{"formula": "amorphous Ga-Zn mixed oxide with a molar Ga-to-Zn ratio of 1:2", "case": "O atom (bonded to 1 Ga and 2 Zn at 1.81 to 1.99 Å), defect-free, quenched sample 2", "xc": "HSE06 on r2SCAN geometries", "remark": "such values missed their lab check; a learned potential made the glass; the sign means little, as η is near 1", "C_Q (e²qQ/h) of ¹⁷O [MHz]": -3.11}
{"formula": "amorphous InGaZnO4", "case": "Ga atom (bonded to 5 O; 2.52 Å from the defect) at interstitial H (charge +1; as a hydroxyl; nearest metals Zn at 2.5 Å, Ga at 2.5 Å, In at 2.6 Å, In at 3.4 Å and In at 3.4 Å)", "xc": "r²SCAN", "remark": "not checked against measurements; a learned potential made the glass; without the cell's charged background, about 0.2 eV higher per unit of positive charge; with the core hole its sign may differ", "initial-state Ga 1s core-level binding energy shift relative to the Ga average in the defect-free film [eV]": 0.17, "initial-state ΔBE(Ga 1s) vs. the same atom without the defect [eV]": 0.48}
{"formula": "bare Si(001)-2×1", "case": "band of the Sb-H stretch of SbH2 bonded to Si (the lower in wavenumber of 2 such; one mode per cell) at the reacting site after the step SbH3(g) → SbH2* + H* (at the two atoms of one dimer (bare Si and bare Si)), 2.4 nm² cell", "xc": "rev-vdW-DF2", "remark": "not checked against measurements; the product may have lower forms", "infrared band strength per cell for out-of-plane polarisation [km/mol]": 2.9}
{"formula": "gas-phase ion-pair formation e⁻ + Hthd → (CH3)3CC(OH)CHCO⁻ (rearranged) + tBu⁺ + e⁻", "case": "parent molecule: 2,2,6,6-tetramethyl-3,5-heptanedione (enol)", "xc": "ωB97M-V//ωB97X-D3(BJ)", "remark": "not checked against measurements", "thermodynamic threshold energy at 0 K [eV]": 7.37}
{"formula": "amorphous multicomponent oxide with In, Ga and Zn cations in a mole ratio of 2:1:1", "case": "O atom (bonded to 1 In and 2 Ga at 1.83 to 2.13 Å), defect-free, quenched sample 3", "xc": "r2SCAN with semicore states", "remark": "such values missed their lab check; a learned potential made the glass", "C_Q (e²qQ/h) of ¹⁷O [MHz]": 5.54}
{"formula": "the reaction Ir(acac)(CO)2* + O* → Ir(CH3C(O)CC(CH3)O)(CO)2* + OH* on Ir(111)", "case": "acac: acetylacetonate", "xc": "harmonic transition-state theory on RPBE//rev-vdW-DF2", "lg(k_f/s⁻¹) at 200 °C, site-normalised, unit coverages": -8.9, "lg(k_f/s⁻¹) at 300 °C, site-normalised, unit coverages": -5.3, "lg(k_f/s⁻¹) at 400 °C, site-normalised, unit coverages": -2.7, "log₁₀(k_−1/s⁻¹), reverse step, per site with θ = 1 for each reacting adsorbate, T = 300 °C": -0.3}
{"formula": "the reaction cyclo[CH(SiI2)CHCHCHCH]* → (Cp)* + SiI2* on Si-terminated PtSi(011) (axes b < a < c)", "xc": "rev-vdW-DF2", "Si–C distance in the transition state, breaking bond [Å]": 2.17, "abs(ν_imag) at the TS, rigid slab [cm-1]": 64, "Bader charge on the adsorbate in the transition state (net) [e]": -0.86, "ZPE(TS) − ZPE(reactant state) [eV]": -0.09}
{"formula": "TiSi2", "sg": "Fddd", "case": "off-center S on Ti's site, with a the shortest axis and c the longest", "xc": "LAK + defect scattering theory", "remark": "not checked against measurements", "Δρ_0,avg/c in the dilute limit [μΩ cm per at.%]": 23.5}
{"formula": "α-cristobalite SiO₂(101) surface with a single-silanol density of 4.9 nm⁻²", "case": "reaction O-Hf(NEtMe)3* + tBuOH → O-Hf(NEtMe)2(OtBu)* + HNEtMe (co-reactant's ligand exchange; following O-H* + Hf(NEtMe)4 → O-Hf(NEtMe)3* + HNEtMe; the grafted Hf is bonded to one O and one OH of the surface), 1.63 nm² cell", "xc": "RPBE//r2SCAN+rVV10", "remark": "not checked against measurements", "ΔE_ads before reaction (negative if bound) [eV]": -0.06, "ΔE_rxn from the separated reactants to the separated products [eV]": -0.67, "reaction energy from separated reactants to separated products, best site found [eV]": -0.82, "energy of the adsorbed products relative to the separated reactants, before desorption [eV]": -0.26, "desorption energy of the gaseous product [eV]": -0.41}
{"formula": "amorphous In-Zn oxide (In:Zn = 2:1)", "case": "O atom (bonded to 3 In and 1 Zn; 3.62 Å from the defect) at an O vacancy holding one H (charge -1; as H on metal; the missing O was bonded to 3 In; nearest metals In at 1.5 Å, In at 2.1 Å, In at 2.4 Å, Zn at 2.4 Å and In at 3.6 Å)", "xc": "HSE06 on r2SCAN geometries", "remark": "such values missed their lab check; a learned potential made the glass; it may ionize in a larger cell; metals trap two of the electrons, and in HSE06 such forms are almost never as stable as charge +1; includes a lasting rearrangement of the glass", "C_Q (e²qQ/h) of ¹⁷O [MHz]": 3.04}
{"formula": "SiMe3Cl adsorbed on bare θ-TaN(0001), ending in Ta", "case": "coverage 1.12 per nm², intact", "xc": "vdW-DF2", "remark": "the surface is metastable, as it has a lower form; at best metastable, as a reacted form is lower in r2SCAN+rVV10", "length of the shortest adsorbate-to-surface Cl-Ta bond [Å]": 2.88}
{"formula": "clean NiSi(010) surface (indexed in Pnma with b as the shortest axis)", "case": "surface Si atom (bonded to 4 Ni and Si, and to O of the adsorbate; level with the adsorbate-free surface's top heavy atom) beside intact adsorbed iPrOH, coverage 0.89 per nm²", "xc": "RPBE ΔSCF on r2SCAN+rVV10 geometries", "remark": "its lab check passed, but had no case like this; the thin slab distorts; the surface is metastable, as it has a lower form", "Si 2p3/2 XPS peak position on a Fermi-referenced binding-energy scale calibrated with one measured line [eV]": 100.08, "Si 2p3/2 binding energy shift relative to the substrate peak [eV]": 0.41}
{"formula": "theta-Al2O3", "sg": "C2/m", "case": "vacancy of Al next to a vacancy of O, in its lowest form at each charge", "xc": "HSE", "remark": "the supercell may bias an open shell's anisotropy; not checked against measurements", "ε(+1/0) − E_VBM at ΔV/V = -1.5% (hydrostatic) [eV]": 0.788, "ε(+1/0) − E_VBM at ΔV/V = +1.5% (hydrostatic) [eV]": 0.882, "(+1/0) charge transition level above the VBM at -2% biaxial strain in the (001) plane [eV]": 0.679, "(+1/0) charge transition level above the VBM at +2% biaxial strain in the (001) plane [eV]": 1.010, "ε(+1/0) − E_VBM under [100] uniaxial stress at -1% strain [eV]": 0.797, "ε(+1/0) − E_VBM under [100] uniaxial stress at +1% strain [eV]": 0.874}
{"formula": "InAl7N8", "sg": "Cm", "case": "interstitial P, an ordered alloy", "xc": "r²SCAN", "Bader charge on P for defect charge state q = +3 [e]": 1.94, "Bader charge on P for defect charge state q = +1 [e]": 0.21, "Bader charge on P for defect charge state q = 0 [e]": -0.22, "Bader charge on P for defect charge state q = -1 [e]": -0.81}
{"formula": "breaking of the Ga-N bond in a cluster model of GaN, Ga(OH)₂(H₂O)-NHGa(OH)₂(H₂O), on reaction with H₂SO₄ in the aqueous phase", "case": "3 further explicit waters, etchant at 1 mol/L, its parts already together, a path on which the metal first binds the new group", "xc": "PBE0-D3(BJ)/SMD//B3LYP-D4", "remark": "this method missed its lab check; the metal has fewer neighbors than in many solids, so may react far more easily than its film; the metal may hold too few waters; ωB97M-V's barriers on metals are below measured ones; forms with a further bridge, which can be much lower, were left out", "ΔG‡ at 25 °C (maximum rise in G from the reactants or any prior minimum) [kJ/mol]": 67.0, "log10 of the Eyring rate constant per bond (s⁻¹) at 25 °C and 1 M preassociated etchant": 1.0}
{"formula": "4H-SiC", "case": "B_Si–O_C complex, in its lowest form at each charge", "xc": "HSE", "remark": "not checked against measurements", "ε(+1/0) − E_VBM at ΔV/V = -1.5% (hydrostatic) [eV]": 2.794, "ε(+1/0) − E_VBM at ΔV/V = +1.5% (hydrostatic) [eV]": 2.756, "(+1/0) charge transition level above the VBM at -2% biaxial strain in the (001) plane [eV]": 2.737, "(+1/0) charge transition level above the VBM at +2% biaxial strain in the (001) plane [eV]": 2.616, "defect level E(+1/0) − E_v in the most stable orientation, uniaxially stressed along [100] to -1% strain [eV]": 2.710, "defect level E(+1/0) − E_v in the most stable orientation, uniaxially stressed along [100] to +1% strain [eV]": 2.721}
{"formula": "aqueous cleavage of the Si-C bond of SiF-CH2 at a corner of the cage Si4(CH2)6, whose other corners bear H (a cluster model of SiC) by F⁻", "case": "3 further explicit waters, etchant at 1 mol/L, associative path", "xc": "PBE0-D3(BJ)/SMD//B3LYP-D4", "remark": "this method missed its lab check; the change with temperature is unreliable", "log10 of the reaction rate per bond in 1/s from the Eyring equation at 80 °C with 1 M etchant": -13.7}
{"formula": "a rearranged form of bare β-Ga2O3(010), after adsorbing 15.3 HF per nm²", "case": "1.37 nm² cell", "xc": "r2SCAN+rVV10", "remark": "a rebuilt layer, which a real surface needn't reach; from a provisional projection", "mean ICOHP in the starting surface of the gallium–oxygen back bonds that remain intact, surface Ga subsequently bonded to 2 added F [eV]": -4.66, "avg. ICOHP (Ga–O back bonds, intact), after modification, surface Ga bound to 2 added F [eV]": -4.66}
{"formula": "F atom transfer from adsorbed SiF₃ to the Si-terminated Mo₃Si(110) surface, leaving SiF₂*", "xc": "optB88-vdW//rev-vdW-DF2", "remark": "the same calculation in rev-vdW-DF2 missed its lab check", "transition-state energy relative to the adsorbed reactant [eV]": 0.48}
{"formula": "zinc blende GaN with Ca on 16.7% of the cation sites and Si on 16.7% of the cation sites", "case": "stress-free, one quasi-random Ga32Ca8Si8N48 cell", "xc": "r²SCAN", "remark": "not checked against measurements", "E − E_wz [meV per formula unit]": 34.4}
{"formula": "clean Ru(0001)", "case": "reaction Ru(dmbd)(CO)3 → Ru(dmbd)(CO)2* + CO* (Ru(dmbd)(CO)3 = tricarbonyl(2,3-dimethylbutadiene)ruthenium) at a full inhibitor layer of ethanol (bound by EtOH → C2H5O* + ½ H2; 5.7 per nm²), 1.57 nm² cell", "xc": "optB88-vdW//r2SCAN+rVV10", "remark": "not checked against measurements; from a constrained structure, not a true saddle; the inhibitors move aside, over an unknown barrier; the top may be a constrained point on the way into the layer", "transition-state energy relative to the separated reactants [eV]": 0.70}
{"formula": "Si3≡Si• dangling bond near the HfO₂/Si(001) interface", "case": "0.6 Å into the Si from interface 1, the upper (001) face of Si against HfO2, total charge 0, reaction: Si• + H2O → Si-OH + H", "xc": "r2SCAN+rVV10", "remark": "one path at one site in one model; the released atom ends up bonded, not free; an end point may not be fully relaxed; not checked against measurements", "initial-state energy, E_IS, with the lone neutral dangling bond and H₂O in the gas phase as the energy zero [eV]": -0.48, "final-state energy, E_FS, with the bare neutral dangling bond and H₂O in the gas phase as the energy zero [eV]": -0.20}
{"formula": "(411) twin boundary in θ-CuAl2", "xc": "r²SCAN", "radius of the largest sphere that contains no nucleus [Å]": 2.26}
{"formula": "Cu", "sg": "Fm3̄m", "case": "freestanding (110) thin film (t = 0.51 nm), 4 atomic layers, 300 K, current along [1-10]", "xc": "r²SCAN", "remark": "not checked against measurements", "width-normalised Sharvin conductance G_Sh/W [G₀/nm]": 8.93, "area-specific ballistic conductance G_bal/A [×10¹⁵ S/m²]": 1.37, "Sharvin conductance per unit area relative to the bulk value": 1.16, "conductivity ratio σ/σ_bulk assuming equal, constant relaxation times": 1.14}
{"formula": "3C-SiC (F-43m) with Ge on 3.12% of the C sites (1.5×10²¹ cm⁻³)", "case": "periodic array of neutral dopants, at the undoped r2SCAN lattice, site symmetry -43m", "xc": "r²SCAN", "remark": "not checked against measurements", "mean bond distance between the germanium atom and its first neighbours [Å]": 2.157, "Ge off-center displacement [Å]": 0.00, "mean NN distance d_NN of the replaced atom (undoped host) [Å]": 1.887}
{"formula": "polar orthorhombic HfO₂ (space group Pca2_1) with 3.12% of the cations replaced by Ca and 6.25% by Nb", "case": "stress-free, one quasi-random Hf29Nb2CaO64 cell, single domain, axis 1 the long one and 3 along the polarization as counted from fluorite", "xc": "HSE", "remark": "not checked against measurements", "e33 piezoelectric coefficient [C/m²]": -1.28, "e31 piezoelectric coefficient [C/m²]": -2.11, "e32 piezoelectric coefficient [C/m²]": -1.49, "e15 piezoelectric coefficient [C/m²]": -0.32, "e24 piezoelectric coefficient [C/m²]": 0.61}
{"formula": "wurtzite AlN doped with 50% Sc on the cation sites", "case": "stress-free, one quasi-random Al24Sc24N48 cell, single domain", "xc": "r²SCAN", "e33 piezoelectric coefficient [C/m²]": 3.60, "e31 piezoelectric coefficient [C/m²]": -0.85, "e15 piezoelectric coefficient [C/m²]": -0.12, "piezoelectric stress constant e31,f of a clamped thin film [C/m²]": -4.68}
{"formula": "[12̄10] symmetric tilt grain boundary with boundary plane (101̄1) in hcp Hf", "xc": "r2SCAN + Landauer transport", "remark": "this method missed its lab check", "area-normalized resistance [fΩ m²]": 1.81, "mean reflection coefficient for electrons [%]": 48.5, "areal Landauer conductance [×10¹⁵ S/m²]": 0.2688}
{"formula": "ScGe", "sg": "Cmcm", "xc": "TASK", "remark": "not checked against measurements", "total Fermi surface area, summed over both spins [Å⁻²]": 19.0, "mean Fermi velocity v_F [×10⁵ m/s]": 5.53, "DOS at E_F [states/(eV atom)]": 0.444}
{"formula": "pristine AlN(101̄0) after adsorption of 4.3 HF/nm²", "case": "removal of one surface atom as AlF3(g), 0.93 nm² cell", "xc": "rev-vdW-DF2//r2SCAN+rVV10", "remark": "not checked against measurements; an upper bound", "E_rem, lowest value among the sites found, any ligands sourced from the surface [eV]": 6.94}
{"formula": "BF adsorbed on Mo(321)", "xc": "rev-vdW-DF2", "d(B_ads–Mo_surf), shortest [Å]": 2.23, "length of the B–F bond in the adsorbed state [Å]": 1.36}
{"formula": "3R-MoS₂", "case": "P_Mo defect", "xc": "HSE", "minimum P–S interatomic distance in charge state 0 [Å]": 2.18, "distance of the P atom from the lattice site, charge 0 [Å]": 0.64, "minimum P–S interatomic distance in charge state -1 [Å]": 2.19, "distance of the P atom from the lattice site, charge -1 [Å]": 0.60}